DFT results

InAl$_{2}$N$_{2}$As (11$\bar{2}$0) surface in P3m1, 7.0-Å-thick slab; SevenNet-l3i5 (machine-learned potential); surface energy per unit area 0.47 J/m2
c-Na$_{3}$SbS$_{4}$ (001) surface, 7.1-Å-thick slab; DFT (PBEsol); surface energy per unit area 0.25 J/m2
SnSiO$_{4}$ (110) surface in I4$_{1}$/amd, 7.0-Å-thick slab; DFT (LDA) (remark: doubtful: it includes the strain energy of another functional's geometry); surface energy per unit area 1.43 J/m2
ScInN$_{2}$ (110) surface in P4/mmm, 11.4-Å-thick slab; DFT (PBE) (remark: doubtful: it includes the strain energy of another functional's geometry); surface energy per unit area 0.85 J/m2
HgPbSTe (11$\bar{2}$0) surface in R3m, 7.2-Å-thick slab; DFT (PBEsol); surface energy per unit area 0.21 J/m2
In$_{3}$P$_{2}$Sb (010) surface in Imm2, 13.1-Å-thick slab; DFT (PBEsol) (remark: doubtful: it includes the strain energy of another functional's geometry); surface energy per unit area 0.65 J/m2
WMo in Imma, (001) surface, 17.8 Å film; DFT (PBE) (remark: doubtful: it includes the strain energy of another functional's geometry); surface energy per unit area 3.02 J/m2
Pb$_{3}$Se$_{2}$Te (001) surface in Immm, 6.6-Å-thick slab; LAK (remark: doubtful: it includes the strain energy of another functional's geometry); surface energy per unit area 0.56 J/m2
TaW$_{2}$Mo$_{2}$ (010) surface in Fmm2, 4.5-Å-thick slab; PET-OMAD-S (machine-learned potential); surface energy per unit area 2.99 J/m2
Au$_{2}$Ag (010) surface in Immm, 8.2-Å-thick slab; EAM (force field); surface energy per unit area 1.03 J/m2
KO$_{3}$Br (11$\bar{2}$0) surface in R3m, 12.1-Å-thick slab; DFT (PBE); surface energy per unit area 0.11 J/m2
Zn$_{2}$SO (010) surface in Cm, 10.4-Å-thick slab; DFT (PBEsol); surface energy per unit area 0.53 J/m2
RuPtGeSi (001) surface in P2$_{1}$, 9.8-Å-thick slab; PET-OMat-S (machine-learned potential); surface energy per unit area 1.01 J/m2
Bh-ordered CoPt (11$\bar{2}$0) surface, 6.7-Å-thick slab; PET-OMat-S (machine-learned potential); surface energy per unit area 2.24 J/m2
β-Si$_{3}$N$_{4}$ (0001) surface in P6$_{3}$/m, 7.3-Å-thick slab; DFT (PBEsol) (remark: doubtful: it includes the strain energy of another functional's geometry); surface energy per unit area 2.90 J/m2; vs observed: Si3N4 (phase not stated): mean surface energy = 1.8 J/m² (powder, clean, not oxidised)
RuRh$_{5}$ (100) surface in C2/m, 5.7-Å-thick slab; DFT (PBEsol); surface energy per unit area 2.70 J/m2